Computed values

Compound & Space group & Case & Theory & Remark & Result \\
\hline
CaPtGe & Pnma & r2SCAN structure, axes b < a < c & HSE06 & - & specific Sharvin conductance, (111) plane 0.455 ×10¹⁵ S/m² \\
product complex of the gas-phase reaction Hf(CH3)2Cp2 + SiH(OSiH3)3 → Hf(Si(OSiH3)3)(CH3)2Cp + CpH & - & singlet; second reactant: a molecular model of a hydride; surface modeled: silica & ωB97X-D3(BJ) & - & H-C bond distance (bond that forms during the reaction) 1.10 angstrom; MBO of the H–C bond that forms in the reaction 0.91 \\
OSG network (SiCOH) of composition Si$_{22}$C$_{22}$O$_{33}$H$_{66}$ with as many CH3 groups as silicon atoms & - & reaction Si-O + H2O → Si-OH + H-O of one molecule with one Si-O bond, at one 1.62 Å bond picked as typical, with the attacked Si bonded to 3 O and 1 C, and the leaving O to 2 Si at an angle of 168° to the bond, in the product & r2SCAN+rVV10 & the glass is a bond-switching model & Bader effective charge of the Si being attacked 3.15 e; net atomic charge of the leaving O from Bader analysis -1.49 e; AIM charge on the oxygen atom from the reactant molecule -1.48 e; transferred-H Bader charge 0.66 e \\
surface reaction Rh(C$_{2}$H$_{4}$)F$_{5}$_ads → RhF$_{5}$_ads + C$_{2}$H$_{4}$_ads over Rh(111) & - & - & harmonic transition-state theory on r2SCAN+rVV10//rev-vdW-DF2 & the same calculation in rev-vdW-DF2 missed its lab check on barriers; the energy of spin polarization is rev-vdW-DF2's; the slab's lower magnetic state isn't used & log10 of the forward rate constant in s⁻¹ at 200 °C -0.7; log10 of the forward rate constant in s⁻¹ at 300 °C 2.0; log10 of the forward rate constant in s⁻¹ at 400 °C 3.9; log10(k$_{rev}$/s⁻¹) at 300 °C, per site at unit coverages -4.7 \\
amorphous In-Ga oxide (In:Ga = 1:1) & - & O atom (bonded to 3 In and 1 Ga at 2.11 to 2.20 Å), defect-free, quenched sample 2 & LAK on r2SCAN geometries & such values missed their lab check; a learned potential made the glass & ¹⁷O QCC (C_Q) -2.34 MHz \\
gas-phase reaction SiI3OCH(CH2N(CH3)2)(CH3) → SiI3OCH(CH2NCH3)(CH3) + CH3 & - & - & a collision-limit estimate on ωB97M-V//PBE0-D3(BJ) with Lindemann falloff & not checked against measurements; a species has a lower, rearranged form & log10 of the upper-bound first-order rate constant (s⁻¹) at 300 °C under 100 Pa of N$_{2}$ -9.3 \\
Si$_{4}$O$_{5}$N$_{2}$ (amorphous) & - & one H2O molecule, at one cell's bottleneck, in a ring of 8 Si, 4 N and 4 O atoms, centred 1.59 Å from the nearest atom of the undisturbed glass, closest contact H to O 1.38 Å & r2SCAN+rVV10 & not checked against measurements; a learned potential made the glass; for the intact gas, which may also react with the glass & bottleneck energy of the easiest permeation path through the glass, relative to the permeant in vacuum 0.89 eV; bottleneck energy of the easiest diffusion path through the glass, relative to the most stable site 1.70 eV; permeation-barrier zero-point correction ΔE$_{ZPE}$ 0.14 eV \\
vacancy-compensated Ba-doped Pca2₁ Hf$_{0.5}$Zr$_{0.5}$O$_{2}$, Ba on 3.12% of cation sites and vacancies on 1.56% of O sites & - & (111) film at +1% biaxial strain, one quasi-random Zr16Hf15BaO63 cell & r2SCAN+rVV10 & - & mass density ρ 8.013 g cm⁻³; effective polar phonon frequency ω$_{eff}$ 293 cm^-1 \\
gaseous ZrEtCl⁺ & - & doublet, cation of: chloro(ethyl)zirconium & ωB97X-D3(BJ) & - & central atom–ligand distance d(Zr–C) 2.114 angstrom; distance between the zirconium and chlorine atoms 2.276 angstrom; C–Zr–Cl valence angle 110 deg \\
reaction Ru(C6H6)(tmm)(g) + 4 CH3CH(CH3)OH(g) → Ru(s) + 4 CH3C(CH3)O(g) + 5 C2H4(g) & - & tmm: trimethylenemethane & rev-vdW-DF2 & this method missed its lab check, putting depositions too far uphill & reaction energy (electronic) 2.46 eV; Gibbs free energy of reaction at 200 °C and 1 bar partial pressure of each gas -1.64 eV; Gibbs free energy of reaction at 300 °C and 1 bar partial pressure of each gas -2.39 eV; Gibbs free energy of reaction at 400 °C and 1 bar partial pressure of each gas -3.14 eV \\
aqueous [Mn(C3H4N2)(H2O)5]²⁺ & - & octahedral, sextet, ligand bound by 1 ring N, protonated at ring N; ligand, in any protonation state: pyrazole & B3LYP-D4/C-PCM with 12 explicit outer waters & - & average distance between Mn and the coordinating ring N of the ligand 2.199 angstrom; mean bond length ⟨Mn–O$_{w}$⟩ 2.236 angstrom; number of hydrogen bonds accepted from the solute by outer-shell water molecules 10; hydrogen-bond number N$_{HB}$ (donor: outer waters, acceptor: solute) 3 \\
Si-terminated fluorite CoSi2(111) / C54 TiSi2(001) junction & - & listed from the bottom up, matched at 7:4 surface cells, strained by up to 2.3%, each crystal's close-packed rows turned from the last one's by 10°, with a the shortest axis and c the longest & PBEsol & the same calculation in r2SCAN missed its lab check; an idealized interface & W$_{adh}$ for CoSi$_{2}$ (bottom)/TiSi$_{2}$ (top) 2.63 J m⁻² \\